[GFN1-xTB (tight binding)] zinc-blende Si0.5Sn0.5, -1% uniaxial strain along [111]: wavenumber of the lowest-lying optical phonon at the Brillouin zone centre (negative if imaginary) = 362.0 cm⁻¹
[SevenNet-l3i5 (machine-learned potential)] MoZr2HfN4 (Pmm2): wavenumber of the lowest-lying optical phonon at the Brillouin zone centre (negative if imaginary) = 45.56 cm⁻¹
[LDA] YHF (F-43m), at 8 GPa (remark: doubtful): wavenumber of the lowest-lying optical phonon at the Brillouin zone centre (negative if imaginary) = 369.3 cm⁻¹
[PBE] PbTe (P63/mmc), -1.5% biaxial strain in the (0001) plane: wavenumber of the lowest-lying optical phonon at the Brillouin zone centre (negative if imaginary) = -28.31 cm⁻¹